G0W0@ωB97X-D3(BJ)//ωB97X-D3(BJ) gives gaseous HfCpMe3 (name: (cyclopentadienyl)trimethylhafnium) (remark: not checked against measurements) a binding energy of occupied level 7, counted from the highest, with levels of like energy grouped of 13.8 eV, a binding energy of occupied level 8, counted from the highest, with levels of like energy grouped of 14.1 eV, a binding energy of occupied level 9, counted from the highest, with levels of like energy grouped of 17.9 eV, a binding energy of occupied level 10, counted from the highest, with levels of like energy grouped of 18.3 eV, a binding energy of occupied level 11, counted from the highest, with levels of like energy grouped of 21.1 eV and a binding energy of occupied level 12, counted from the highest, with levels of like energy grouped of 22.9 eV.

G0W0@ωB97X-D3(BJ)//ωB97X-D3(BJ) gives gaseous FeO (name: iron monoxide) (remark: not checked against measurements) a binding energy of occupied level 7, counted from the highest, with levels of like energy grouped of 11.8 eV, a binding energy of occupied level 8, counted from the highest, with levels of like energy grouped of 12.9 eV, a binding energy of occupied level 9, counted from the highest, with levels of like energy grouped of 25.8 eV and a binding energy of occupied level 10, counted from the highest, with levels of like energy grouped of 26.7 eV.

G0W0@ωB97X-D3(BJ)//ωB97X-D3(BJ) predicts that gaseous MnCp(CO)(PH3) (name: carbonyl(cyclopentadienyl)(phosphine)manganese) (remark: not checked against measurements; a ground state's spin is unsure) has a binding energy of occupied level 7, counted from the highest, with levels of like energy grouped of 8.9 eV, a binding energy of occupied level 8, counted from the highest, with levels of like energy grouped of 9.0 eV, a binding energy of occupied level 9, counted from the highest, with levels of like energy grouped of 9.4 eV, a binding energy of occupied level 10, counted from the highest, with levels of like energy grouped of 11.4 eV, a binding energy of occupied level 11, counted from the highest, with levels of like energy grouped of 11.6 eV and a binding energy of occupied level 12, counted from the highest, with levels of like energy grouped of 12.8 eV.

G0W0@ωB97X-D3(BJ)//ωB97X-D3(BJ) gives gaseous Hf(NMe2)3 (name: tris(dimethylamido)hafnium) (remark: not checked against measurements) a binding energy of occupied level 7, counted from the highest, with levels of like energy grouped of 13.7 eV, a binding energy of occupied level 8, counted from the highest, with levels of like energy grouped of 15.0 eV, a binding energy of occupied level 9, counted from the highest, with levels of like energy grouped of 15.3 eV, a binding energy of occupied level 10, counted from the highest, with levels of like energy grouped of 16.1 eV, a binding energy of occupied level 11, counted from the highest, with levels of like energy grouped of 19.8 eV and a binding energy of occupied level 12, counted from the highest, with levels of like energy grouped of 22.7 eV.